## ZnTe (F-43m), P on Zn's site, charge +1
HSE06 results
remark: from a small supercell, whose images affect the defect strongly
diagonal element of the isotropic on-site force-constant matrix of P: 6.1 eV/Å²

## monoclinic HfO2 (P21/c), Sn on Hf's site next to Ti on Hf's site, charge 0
r²SCAN results
remark: such values missed their lab check
initial-state O 1s core-level binding energy shift relative to the pristine crystal for an atom 3.1 Å from the defect center: 0.19 eV
initial-state O 1s core-level binding-energy shift relative to the perfect crystal (single atom 3.3 Å from the defect center, lower value of the 2 inequivalent sites at that distance): 0.02 eV
initial-state O 1s core-level binding energy shift relative to the pristine crystal for an atom 3.3 Å from the defect center (higher value of 2 inequivalent site types at that distance): 0.24 eV
initial-state O 1s core-level binding energy shift relative to the pristine crystal for an atom 3.8 Å from the defect center: -0.03 eV
initial-state O 1s core-level binding energy shift relative to the pristine crystal for an atom 4.0 Å from the defect center: -0.26 eV

## an extra Sn atom in phosphosilicate glass with one P to eight Si, charge +2, Fermi level at mid-gap, mean over cells' lowest sites
r2SCAN+rVV10 on r2SCAN geometries results
remark: not checked against measurements; the glass is a bond-switching model
dissolution energy relative to bulk Sn: 1.99 eV
solution energy relative to a free tin atom: -1.39 eV

## TiAlN2 (I41/amd), He migration by the interstitial mechanism, in the fastest direction, along [001], under 1 bar of He, as if the solution stayed dilute and no compound formed
r2SCAN + harmonic transition-state theory results
remark: not checked against measurements
log10 P (permeability in atoms/m/s, T = 100 °C): -58.7
log10 P (permeability in atoms/m/s, T = 400 °C): -25.4
log10 P (permeability in atoms/m/s, T = 800 °C): -10.0

## the reaction OCCH2CC(O)O* → CH2CC(O)O* + CO* on Ir(100)
r2SCAN+rVV10//rev-vdW-DF2 results
remark: not checked against measurements
reaction energy relative to isolated adsorbed species, without coadsorbate interactions: -0.94 eV

## ordered Hf0.5Zr0.5O2 (Pc), tantalum dopant on a hafnium site paired with an aluminum dopant on a hafnium site, an ordered alloy, in its lowest form at each charge
DD-r2SCAN results
remark: the supercell may bias an open shell's anisotropy; not checked against measurements
formation energy shift per percent of tensile biaxial (001) strain, q = +1, at EF = EV: 121 meV/%
linear coefficient of E_f(ε) for uniaxial stress in the [100] direction, ε > 0 in tension, charge state +1, εF at the VBM: -7 meV/%

## product complex (PC) for the ligand exchange WHCl5(g) + AlH3(g) → WH2Cl4(g) + AlH2Cl(g), singlet
r2SCAN-D4//ωB97X-D3(BJ) results
remark: not checked against measurements
enthalpy minus the summed enthalpies of the isolated reactants, all at 298 K: -200.2 kJ/mol

## clean Mo(110), one impact of a neutral 25 eV Ne atom, incident along the normal, on a line that passes 0.87 Å from Mo at the top and 0.84 Å from Mo 2.1 Å below the top, slab at 0 K, at the moment of the greatest force on the projectile
PBEsol on r2SCAN geometries results
remark: not checked against measurements; one trajectory, not a mean
potential energy referenced to the undisturbed surface and a distant projectile: 15.27 eV

## gaseous SnMe2(OMe)2, name: dimethoxodimethyltin
binary-encounter-Bethe (BEB) theory on G0W0 levels//ωB97X-D3(BJ) results
remark: not checked against measurements
total cross section for ionization by electron impact at 70 eV: 20.0 Å²
total cross section for ionization by electron impact at 100 eV: 19.6 Å²
total cross section for ionization by electron impact at 200 eV: 15.6 Å²
total cross section for ionization by electron impact at 500 eV: 9.18 Å²
total cross section for ionization by electron impact at 1000 eV: 5.57 Å²

## short-circuited Ru(0001)/HfO2(111)/Ru(0001) capacitor with a polar Pca2_1 film, 6 cation planes thick, hcp Ru strained to fit the film, abrupt single-domain model, polarization counted from cubic fluorite, polarized from bottom to top, with one O vacancy just above cation plane 4 from the bottom (by its place in the cubic fluorite), on a site that is fourfold in the bulk, one per 45 Å², neutral cell
RPBE on r2SCAN+rVV10 geometries results
remark: not checked against measurements
vacancy creation energy referred to O2 at 0 K, with no correction: 5.65 eV

## p(2×2) asymmetric-dimer phase of clean Si0.5Ge0.5(100), Si atom (in SiH3; bonded to 3 H, and to Si of the surface) of reacted Si2H6 (split into SiH3 (on Si) and SiH3 (on Ge)), coverage 0.82 per nm²
PBEsol ΔSCF on r2SCAN+rVV10 geometries results
remark: its lab check passed, but had no case like this; one random arrangement of the alloy; other products may be lower
BE(Si 2p3/2) relative to E_vac of the surface prior to adsorption (single-line experimental calibration): 104.77 eV
Si 2p3/2 BE shift from the substrate signal: 0.48 eV

## α-cristobalite SiO2(101) slab bearing 4.9 single silanols (≡Si-OH) per square nanometer of surface, band of the O-H stretch of OH bonded to Hf and Si (one mode per cell) at the reacting site after the step Hf-O-H* + SiH(NMe2)3 → Hf-O-SiH(NMe2)2* + HNMe2 (earlier: HfCl4 binds at O-H and loses Cl as HCl, then H2O replaces the grafted group's Cl with OH, releasing HCl (three times)), 1.6 nm² cell
PBEsol results
remark: not checked against measurements; the product may have lower forms
IR intensity per cell with the field normal to the surface: 12 km/mol

## clean Cu(111), Si atom (bonded to 4 O) of intact adsorbed Si(OEt)4, coverage 0.67 per nm²
r2SCAN on r2SCAN+rVV10 geometries results
ground-state Bader charge of Si: 3.19 e
QTAIM charge of Si in the presence of the core hole, including the hole's charge: 3.39 e
increase in the adsorbate's Bader electron population with the core hole (an overestimate of the charge transfer): 0.33

## GaF3(01-12) surface at a six-coordinate site, reaction Ga* + 3 F* + 2 SiBr4(g) → Ga vacancy + GaFBr2(g) + 2 SiFBr3(g) at a top Ga atom (originally bonded to 6 F), 2.01 nm² cell
ωB97M-V//r2SCAN+rVV10 results
remark: r2SCAN+rVV10 missed its lab check on which materials etch
ΔE_rxn per atom removed (overall reaction): 2.22 eV

## indium gallium oxide (amorphous, 2 In per 1 Ga), O atom (neighbours In at 2.08 Å (which has 5 O), In at 2.13 Å (6 O), In at 2.27 Å (6 O), In at 2.47 Å (7 O)), defect-free, quenched sample 8, 1 eV broadening, energy scale calibrated to ZnO's measured peak
r2SCAN with half a core hole results
remark: such values missed their lab check; a learned potential made the glass
O K-edge XANES onset energy at σ = 0.25 Mb: 531.22 eV
center of mass of the O K-edge XAS spectrum between 528 and 548 eV: 538.28 eV
energy of the 1st of 5 peaks in the oxygen K-edge X-ray absorption spectrum: 533.4 eV
O K-edge XAS peak position (peak 2 of 5): 536.4 eV
O K-edge XAS peak energy E_peak (3rd of 5): 538.7 eV
photon energy of the 4th of 5 absorption maxima at the oxygen K edge: 543.1 eV

## ordered inverse spinel Zn2SnO4 (P4122), arsenic dopant on a zinc site, on the 4a site with 6 O neighbours at a mean 2.13 Å
r²SCAN results
dNN(As–O) at q = +3: 1.83 Å
As off-site displacement, q = +3: 0.09 Å
dNN(As–O) at q = +1: 1.94 Å
As off-site displacement, q = +1: 0.04 Å

## A-type La2O3, germanium dopant on a lanthanum site, charge -2, spin 1/2, about C1 symmetry, nucleus: La with 7 O at 2.33 to 3.15 Å, 3.71 Å from the atom with the most spin
PBEsol on HSE06 geometries results
remark: this charge is never the stable one
spin density integrated over the atom's Voronoi cell: 0.044 electrons

## hydroxylated α-Al2O3(0001) surface with 15.3 bridging OH groups per nm², band of the symmetric C-H stretch of CH3 bonded to Si (2 modes per cell) at the reacting site before the step O-H* + O-SiMe2(NMe2)* → (O)2SiMe2* + HNMe2 (earlier: SiMe2(NMe2)2 binds at O-H and loses NMe2 as HNMe2), 1.4 nm² cell
rev-vdW-DF2 results
bond length averaged over the stretching bonds: 1.103 Å

## outward diffusion of F at the Al-terminated θ-CuAl2(001) surface, the most weakly bound atom of an adsorbed layer of 9.6 F atoms/nm² (7 per cell), with the others left on the surface, from its most stable site 2.15 to 5 Å deep to that up to 2.15 Å deep
RPBE + harmonic transition-state theory on rescaled rev-vdW-DF2 geometries and vibrations results
remark: not checked against measurements; the layer reconstructs the surface, and other reconstructions may be lower; a whole plane shifted sideways, so it may depend on the slab's size; the saddle leads to a state with a displaced host atom
common logarithm of the first-order rate constant (s⁻¹) at 200 °C: 8.1
common logarithm of the first-order rate constant (s⁻¹) at 300 °C: 8.9
common logarithm of the first-order rate constant (s⁻¹) at 400 °C: 9.5

## indium gallium oxide (amorphous, 1 In per 5 Ga), Ga atom (bonded to 5 O at 1.84 to 2.09 Å), defect-free, quenched sample 4
r2SCAN with semicore states results
remark: such values missed their lab check; a learned potential made the glass
gallium-71 quadrupolar coupling C_Q: 12.5 MHz

## antiparallel bilayer of CdI2-type ZnBr2 on ZrS2 with its upper layer shifted 1/6 of the cell's long diagonal from AbC CbA stacking, sites lettered from the bottom, anions in capitals, strained to a common lattice, AbC AcB is at 1/3
r2SCAN+rVV10 results
remark: not checked against measurements
energy referenced to the AbC AcB stacking order: 38.87 meV per unit cell
vertical distance between the nearest atomic planes of adjacent layers: 3.473 Å
electrostatic potential of the top vacuum region relative to the bottom one: 99.5 mV

## surface step Ni(CH2CHCH2)2* → Ni(CH2CHCH2)(CH2CCH2)* + H* on the Ni termination of δ-Ni2Si(100) (cell axes b < a < c) covered beforehand with 6.7 CH3 per nm², 1.05 nm² cell
rev-vdW-DF2 results
remark: the layer rearranges into a higher form than its reference, and a lower one may exist
d(C–H) at the transition state for the bond being cleaved: 1.75 Å
absolute value of the transition-state imaginary frequency, frozen slab: 750 cm^-1
net Bader charge of the adsorbate at the transition state: -0.24 e
change in forward activation energy on including zero-point energy: -0.17 eV

## V2AlC (P63/mmc), vacancy-assisted scandium migration, on Al's site, paired with a vacancy of Al
r²SCAN results
Sc magnetic moment in the lowest-energy configuration: 0 Bohr magnetons
defect relaxation volume in the ground state: 5.7 Å³
shortest Sc–V interatomic distance in the most stable configuration: 2.77 Å
shortest Sc–Al interatomic distance in the most stable configuration: 2.91 Å

## the gas-phase dissociative electron attachment e⁻ + HfCl3(OAc) → HfCl3⁻ + OAc
CCSD(T)//ωB97X-D3(BJ) results
remark: not checked against measurements
reaction threshold energy from thermochemistry at 0 K: 4.34 eV